Calculations on tricarbonyl(trimethylenemethane)ruthenium adsorbed on bare a-HfO2 (1.19 nm² cell, gas at 10 Pa) with transition-state theory on ωB97M-V//r2SCAN+rVV10 (remark: not checked against measurements; one patch of a glass that a learned potential made; the adsorbed molecule has a nearly broken bond) yield a log10(equilibrium coverage) of the molecularly adsorbed species at 250 °C, as a fraction of sites and with reactions neglected of -3.8. Calculations on WOCl4 adsorbed on a full inhibitor layer of butanethiol (bound by BuSH → C4H9S* + ½ H2; 5.6 per nm²) on bare TiN(100) (1.78 nm² cell, gas at 10 Pa) with transition-state theory on rev-vdW-DF2//r2SCAN+rVV10 (remark: not checked against measurements; the adsorbed precursor is ionized, so this holds only at about one per cell; the reference layer relaxed to a lower form; with estimated vibrations) yield a log10(equilibrium coverage) of the molecularly adsorbed species at 400 °C, as a fraction of sites and with reactions neglected of -8.9. With optB88-vdW//r2SCAN+rVV10, we obtain for the reaction MoO2Cl2 → MoO2Cl* + Cl* at a full inhibitor layer of aniline (bound by aniline → C6H6N* + ½ H2; 3.5 per nm²), less one molecule per cell, on (2×1)-O/W(110) with 1/2 ML of O at 3-fold sites (1.70 nm² cell) (remark: not checked against measurements) an energy change of reaction from isolated reactants to adsorbed products of -1.94 eV. With r2SCAN+rVV10, we obtain for the reaction Ru(tmm)(CO)3 → C7H5O3Ru* + H* (by C-H scission; Ru(tmm)(CO)3 = tricarbonyl(trimethylenemethane)ruthenium) at a full inhibitor layer of butylsilane (bound by SiH3(nBu) → SiC4H10* + H2; 6.3 per nm²), less one molecule per cell, on pristine Ru(0001) (1.57 nm² cell) (remark: not checked against measurements; from a constrained structure, not a true saddle; the inhibitors move aside, over an unknown barrier; the reference layer relaxed to a lower form) a transition-state energy referenced to the reactants at infinite separation of 4.23 eV, an activation barrier from the adsorbed state of 4.64 eV and a TS energy on the inhibited surface relative to that on the uninhibited surface, each at its best site of 7.86 eV.